Computed values

DFT-r2SCAN gives Si at the Σ3 (111)[1-10] symmetric tilt grain boundary (coherent twin) in fcc Cu (substituting for Cu, 6.02 solute atoms per nm²) (remark: the solute's site lies off the boundary plane) a shortest Si-Cu distance of 2.52 Å, a Bader charge of the Si solute of 0.07 e and an expansion normal to the boundary, relative to the clean one of -0.01 Å.